Crystal & Symmetry & Theory & Voigt–Reuss–Hill shear modulus [GPa] & Modulus of elasticity (Hill average) [GPa] & C11 [GPa] & C12 [GPa] & C13 [GPa] \\
\hline
Mg2Hg2SSe3 & P3m1, trigonal & PBEsol & 14.17 & 38.91 & 72.55 & 44.99 & 36.82 \\